DFT (PBE) predicts that KFeSi2O6 [Fdd2] has a maximum magnetic moment on an individual atom of 3.58 Bohr magnetons, a saturation magnetization of 0.00 T and an energy by which FM order is favored over the best competing order of -19 meV per magnetic atom. DFT (r2SCAN) gives CsKFe2O4 [C2221, orthorhombic] a maximum magnetic moment on an individual atom of 3.48 Bohr magnetons, a saturation magnetization of 0.00 T and an energy by which FM order is favored over the best competing order of -488 meV per magnetic atom. r2SCAN+U gives CsMnCl4 [P4/mmm, tetragonal] a maximum magnetic moment on an individual atom of 3.88 Bohr magnetons, a saturation magnetization of 0.26 T, an unsigned degree of spin polarisation at E_F of 100 % and an energy by which FM order is favored over the best competing order of 6 meV per magnetic atom. r2SCAN+rVV10 predicts that NaCrCl3 [Pnma, orthorhombic] has a maximum magnetic moment on an individual atom of 3.44 Bohr magnetons, a saturation magnetization of 0.44 T and an energy by which FM order is favored over the best competing order of 11.1 meV per magnetic atom.